[ωB97X-D3(BJ)] ligand redistribution Ti(CH3)Cl3(g) + Al(C2H5)3(g) → Ti(C2H5)Cl3(g) + Al(C2H5)2(CH3)(g): newly formed Ti–C bond distance in product 1 = 2.01 angstrom, Mayer bond index for the Ti-C bond formed in the first product = 1.14, Hirshfeld charge of Ti in the first product = 0.44 e, length of the new aluminum–carbon bond in the second reaction product = 1.96 angstrom, Mayer bond order of the new Al-C bond in the second product = 1.08, Hirshfeld charge of the aluminum atom in the second product = 0.58 e
[ωB97X-D3(BJ)] gas-phase ligand exchange Ti(N(CH3)2)3Cp + AlCl3 → Ti(N(CH3)2)3Cl + AlCpCl2: Ti–C interatomic distance for the bond that reacts in the first reactant = 2.39 angstrom, Mayer bond order (MBO) of the reactive Ti–C bond in the first reactant = 1.74, Hirshfeld atomic charge on titanium in reactant 1 = 0.44 e, Al–Cl bond length (reacting bond, second reactant) = 2.07 angstrom, Mayer bond index for the Al-Cl bond that reacts in the second reactant = 1.27, q(Al) (Hirshfeld, second reactant) = 0.54 e
[ωB97X-D3(BJ)] transition structure for formation of Ti(C2H5)Cl3 and Al(C2H5)2(CH3) via gas-phase ligand exchange of Ti(CH3)Cl3 with Al(C2H5)3, step 2 of the 2-step singlet mechanism: distance between the Ti and C atoms whose bond is broken in the reaction = 3.09 angstrom, Mayer bond order for the titanium–carbon bond that undergoes cleavage in the reaction = 0.12, distance between the Al and C atoms whose bond is broken in the reaction = 2.67 angstrom, Mayer bond order for the aluminum–carbon bond that undergoes cleavage in the reaction = 0.07, distance between the Ti and C atoms that become bonded in the reaction = 2.06 angstrom, Ti–C Mayer BO (bond made in the reaction) = 1.06
[ωB97X-D3(BJ)] gas-phase protolysis Ti(CH3)2Cp2 + CH3OH → Ti(CH3O)(CH3)2Cp + CpH: Ti–C interatomic distance for the bond that reacts in the first reactant = 2.36 angstrom, Mayer bond order (MBO) of the reactive Ti–C bond in the first reactant = 1.91, Hirshfeld atomic charge on titanium in reactant 1 = 0.34 e, H–O bond length (reacting bond, second reactant) = 0.96 angstrom, Mayer bond index for the H-O bond that reacts in the second reactant = 0.98